Simulation summary

Q: What does HSE06 hybrid DFT give for Mo on Al's site in Ga7AlAs8 (F-43m) (an ordered alloy)?
A: The nearest-neighbour Mo–As distance, charge state +1 is 2.46 angstrom, the off-center displacement of Mo (charge state +1) is 0.06 angstrom, the nearest-neighbour Mo–As distance, charge state 0 is 2.48 angstrom, the off-center displacement of Mo (charge state 0) is 0.07 angstrom, the nearest-neighbour Mo–As distance, charge state -1 is 2.43 angstrom and the off-center displacement of Mo (charge state -1) is 0.03 angstrom.